Simulation summary

## hydroxylated monoclinic ZrO2(-111), with 4.5 bridging OH per nm², reaction O-H* + HfCp(OMe)3 → O-Hf(C5H5)(OMe)2* + MeOH (HfCp(OMe)3 = (cyclopentadienyl)trimethoxohafnium), 1.33 nm² cell
r2SCAN+rVV10 results
d_Hf-O (new bond, product state): 1.93 angstrom

## clean wurtzite ZnO(10-10) surface, reaction Hf(NMe2)4 → Hf(NMe2)3* + NMe2* (dissociative adsorption), slab model with a 1.34 nm² lateral cell
r2SCAN+rVV10 results
r(Hf-O), bond formed, in the product geometry: 2.11 angstrom
r(N-Zn), bond formed, in the product geometry: 1.91 angstrom

## hydroxylated monoclinic HfO2(001), with 7.6 bridging OH per nm², reaction O-H* + Hf(NEtMe)4 → O-Hf(NEtMe)3* + HNEtMe (first ligand exchange), 1.06 nm² cell
r2SCAN+rVV10 results
r(Hf-O), bond formed, in the product geometry: 2.07 angstrom

## bare bixbyite In2O3(111), reaction Hf(NMe2)4 → Hf(NMe2)3* + NMe2* (dissociative adsorption), slab model with a 1.78 nm² lateral cell
r2SCAN+rVV10 results
remark: charge probably enters the slab's conduction band, so it's sensitive to the k-mesh and method
r(Hf-O), bond formed, in the product geometry: 2.03 angstrom
r(N-In), bond formed, in the product geometry: 2.13 angstrom

## amorphous Ta2O5 film surface with an areal OH density of 4.7/nm², reaction Hf(NO3)4 → Hf(NO3)3* + NO3* (with one of the surface's OH pulled off it and onto the Hf), 1.27 nm² of surface per supercell
r2SCAN+rVV10 results
remark: one patch of a glass that a learned potential made; the slab has a lower form
d_Hf-O (new bond, product state): 1.88 angstrom
d_O-Ta (new bond, product state): 2.27 angstrom

## TiN(111) capped by 1 ML O in the next-layer N positions, with one in three O bearing H, reaction O-H* + HfCpCl3 → O-HfCl3* + CpH (HfCpCl3 = trichloro(cyclopentadienyl)hafnium), 0.93 nm² of surface per supercell
r2SCAN+rVV10 results
d_Hf-O (new bond, product state): 2.18 angstrom

## OH-covered a-SiO2 with 4.1 OH nm⁻², reaction O-H* + (O)2Hf(NEtMe)2* → (O)3Hf(NEtMe)* + HNEtMe (later ligand exchange; following O-H* + Hf(NEtMe)4 → O-Hf(NEtMe)3* + HNEtMe and then O-H* + O-Hf(NEtMe)3* → (O)2Hf(NEtMe)2* + HNEtMe; the grafted Hf is bonded to two O of the surface), slab model with a 1.45 nm² lateral cell
r2SCAN+rVV10 results
remark: may be largely strain; one patch of a glass that a learned potential made
r(Hf-O), bond formed, in the product geometry: 1.98 angstrom

## amorphous Al2O3 film surface with an areal OH density of 7.2/nm², reaction O-H* + Hf(NEtMe)4 → O-Hf(NEtMe)3* + HNEtMe (Hf(NEtMe)4 = tetrakis(ethylmethylamido)hafnium), 2.22 nm² of surface per supercell
r2SCAN+rVV10 results
remark: one patch of a glass that a learned potential made; the slab has a lower form
d_Hf-O (new bond, product state): 2.29 angstrom